First-principles data

At the PBEsol level, a nanosheet of YCI (ε_biax = +1.2% in plane) shows a work function of 4.59 eV.
At the MS2 level, a nanosheet of Re2Se3S (remark: doubtful) shows a work function of 4.54 eV.
At the rev-vdW-DF2 level, a sheet of NbSe2 shows a work function of 5.12 eV.
According to revPBE, a sheet of TaWTe4 (+1% biaxial strain in its plane) has a work function of 4.64 eV.